First-principles data

* K$_{2}$WO$_{3}$S [C2/m, #12], $\mathrm{v_{O}}$[0] (2-fold site), 28-atom cell, from the pure elements: r²SCAN+rVV10 (remark: doubtful: it includes the strain energy of another functional's geometry) ΔE$_{f}$ 5.26 eV
* (0001) Pt$_{3}$AuSb$_{8}$ surface [R$\bar{3}$, #148], 7.5 Å film: DFT-PBEsol average DOS within approximately ±0.2 eV of the Fermi level 0.657 states/eV per atom
* Cs$_{2}$K$_{2}$HgSb$_{2}$ [R$\bar{3}$m, #166], $\mathrm{Tl_{Hg}}$, 1 in 4: DFT-r2SCAN net μ$_{spin}$ per cell 0.926 Bohr magnetons, maximum site-projected spin moment 0.087 Bohr magnetons
* RuRhNi$_{2}$Cu$_{8}$ [I4/mmm, #139]: DFT-HSE06 average DOS within approximately ±0.4 eV of the Fermi level 0.363 states/eV per atom, spin polarisation in the vicinity of the Fermi level -26.21 %, maximum site-projected spin moment 1.998 Bohr magnetons
* Cr$_{3}$C$_{2}$ [Cmcm, #63], $\mathrm{Mn_{Cr}}$ (site 1 of 2), 1 in 18: PET-OMat-S (machine-learned potential) substitution energy E$_{sub}$ 0.11 eV
* Hg$_{2}$ZnSeTe$_{2}$ [P3m1, #156], $\mathrm{v_{Se}}$[0], 24-atom cell: DFT-r2SCAN computed width of the largest electronic gap close to E$_{F}$ 0.349 eV, computed energy gap between occupied and unoccupied states 0.349 eV
* Sc$_{6}$IrAg$_{5}$ [C2/m, #12], $\mathrm{v_{Ag}}$[0] (site 1 of 3), 36-atom cell, from the pure elements: MACE-MPA-0 (machine-learned potential) ΔE$_{f}$ 1.06 eV
* Sr$_{6}$Te$_{2}$SeI$_{6}$ [C2/m, #12]: HSE06+D3 mean atomic volume 41.8 A^3/atom